Simulation summary

We ran rev-vdW-DF2 on W(CH$_{3}$)$_{6}$(ads) → W(CH$_{3}$)$_{5}$(ads) + CH$_{3}$(ads) on Si-terminated WSi$_{2}$(112) (tetragonal phase) precovered with 3.2×10¹⁴ N(CH$_{3}$)$_{2}$ per cm² (1.24 nm² cell) and found that its length of the breaking W-C bond in the transition state is 2.42 angstrom, its magnitude of the imaginary frequency at the transition state in the rigid-slab approximation is 401 cm^-1, its net atomic Bader charges summed over the adsorbate in the transition state is -0.14 e and its ΔZPE‡ (forward) is -0.04 eV.